At the DFT-r2SCAN level, CrGa2S4 in P-3m1 (+1.5% biaxial strain in the (0001) plane) shows a mean density of states in a window of roughly ±0.2 eV centred on EF of 0.516 states/eV per atom, an electron spin polarization in an energy window around EF of 76.97 % and a maximum atom-resolved spin moment of 3.657 Bohr magnetons.
At the DFT-PBEsol level, LaGe5 in Immm (+2.25% biaxial strain in the (100) plane) shows a mean density of states in a window of roughly ±0.2 eV centred on EF of 0.439 states/eV per atom, an E_strain of 8.552 meV/atom and an average in-plane stress (tensile positive) of 2.913 GPa.
At the r2SCAN+rVV10 level, Ni3Al (trinickel aluminide) in Fm-3m shows a mean density of states in a window of roughly ±0.2 eV centred on EF of 0.691 states/eV per atom and an average electron speed at the Fermi level of 3.085 10⁵ m/s.
At the optPBE-vdW level, Hf2ZrAlC4 in Pmmm shows a mean density of states in a window of roughly ±0.2 eV centred on EF of 0.411 states/eV per atom.
At the DFT-PBEsol level, ScCu3 in P63/mmc shows a mean density of states in a window of roughly ±0.2 eV centred on EF of 0.558 states/eV per atom.
At the AM05 level, Nb4Mn in I4/m (+2% biaxial strain in the (001) plane) shows a mean density of states in a window of roughly ±0.2 eV centred on EF of 0.926 states/eV per atom.
At the DFT-HSE06 level, CuGe2As3 in Imm2 shows a mean density of states in a window of roughly ±0.2 eV centred on EF of 0.052 states/eV per atom.
At the SCAN+rVV10 level, MoFe3 in I4/mmm (remark: doubtful: it relaxed to a cell whose proportions differ from the given one's by over 8%) shows a mean density of states in a window of roughly ±0.2 eV centred on EF of 0.802 states/eV per atom, an average electron speed at the Fermi level of 3.755 10⁵ m/s, an electron spin polarization in an energy window around EF of -27.12 % and a maximum atom-resolved spin moment of 2.413 Bohr magnetons.
According to mBEEF, MgAgAl4 in C2/m has a mean density of states in a window of roughly ±0.2 eV centred on EF of 0.343 states/eV per atom.
According to DFT-r2SCAN, TaRu3In2 in P4/mmm has a mean density of states in a window of roughly ±0.2 eV centred on EF of 0.404 states/eV per atom.
According to HSE06+D3(BJ), ZrMoS4 in R3m has a mean density of states in a window of roughly ±0.2 eV centred on EF of 0.211 states/eV per atom.
At the DFT (LDA) level, Si2CGe in Pmn21 (+1.2% uniaxial strain along [010]) shows a mean density of states in a window of roughly ±0.2 eV centred on EF of 0.161 states/eV per atom, an E_strain of 1.574 meV/atom and an axial stress under uniaxial loading (tensile positive) of 2.726 GPa.